DFT results

CuCr2S4 (space group No. 12) by DFT-PBEsol (remark: not the ground state) => shortest distance between copper and a neighbouring atom 2.328 Å
Sc2Sn3N4 (space group No. 164) by rSCAN => formation energy from the elements -0.71 eV per atom
Sn4Ge5Si5 (space group No. 160), (0001)-plane biaxial strain: +2%, cell clamped out of plane by rSCAN => computed bandgap 0.00 eV
VCr2AlB4 (space group No. 47) by DFT (r2SCAN) => formation energy from the elements -0.55 eV per atom
ordered Mg0.5Zn0.5Se (space group No. 156), ε_[0001] = +3%, uniaxial by DFT (r2SCAN) => average electron effective mass 0.16 m0
Ir6LiAl5 (space group Cmmm), +1.5% uniaxial strain along [001], other dimensions held by DFT-PBEsol => density of states N(E) averaged over approximately E_F ± 0.4 eV 0.208 states/eV per atom, σ (uniaxial, tension positive) 5.736 GPa
ordered Zn0.5Hg0.5Se (space group No. 115) by Stillinger-Weber (force field) => Voigt–Reuss–Hill shear modulus 22.55 GPa, E_VRH 59.94 GPa, elastic tensor component C11 97.72 GPa, elastic tensor component C12 36.10 GPa, elastic tensor component C13 44.57 GPa, elastic tensor component C33 80.06 GPa
W2ReS4Se2 (space group No. 8), at 1 GPa by r2SCAN+D3(BJ) => cell parameter a 12.55 Å, lattice constant b 3.210 Å, unit cell dimension c 9.638 Å, density ρ 8.456 g/cm3, mean nearest-neighbour (NN) spacing 2.418 Å, shortest S nearest-neighbour distance 2.374 Å
Y4AlS3 (space group No. 139), at the lattice parameters of Y4InS3 by DFT (r2SCAN) => bulk modulus 69 GPa
Pb5SnSe6 (space group No. 164), ε_[0001] = +2%, uniaxial by hybrid DFT (HSE06) => computed lowest direct band-gap energy E_dir 0.601 eV, E_strained − E_unstrained 1.314 meV per atom, σ (uniaxial, tension positive) 1.071 GPa
ThRhP (space group F-43m) by DFT-PBEsol => formation energy from the elements -1.00 eV per atom
BaPtO3 (space group P6322) by DFT-PBEsol => directionally averaged hole effective mass (harmonic mean) 1.903 m0
In2BAl5N8 (space group No. 8) by PET-OMAD-S (machine-learned potential) => formation energy from the elements -0.90 eV per atom
NbWRu2Rh2 (space group No. 44) by RPA@r2SCAN => formation energy from the elements 0.12 eV per atom
Mn2Fe3Pd2 (space group I4mm) by PET-OMat-S (machine-learned potential) => elastic tensor component C44 88.78 GPa, ν_H 0.334, longitudinal sound velocity v_l (polycrystalline) 4.775 km s⁻¹, transverse sound velocity v_t of the polycrystalline aggregate 2.386 km s⁻¹, θ_D^el 340.9 K
CaLa2MnO6 (space group No. 148) by hybrid DFT (HSE06) => maximum site-projected spin moment 2.747 μ_B